- buckled-dimer Si0.5Ge0.5(100)p(2×2) surface without adsorbates, Si atom (in SiH3; bonded to 3 H, and to Ge of the surface) of reacted trisilylamine (split into SiH3 (on Ge) and H6NSi2 (on Si)), θ = 0.82 nm⁻²: r²SCAN+rVV10 (remark: one random arrangement of the alloy; other products may be lower) min. Si-H bond distance 1.48 Å, length of the longest silicon–hydrogen bond 1.49 Å, adsorbate–surface Si–Ge bond length 2.38 Å, height h above the top non-H atom of the adsorbate-free slab 1.7 Å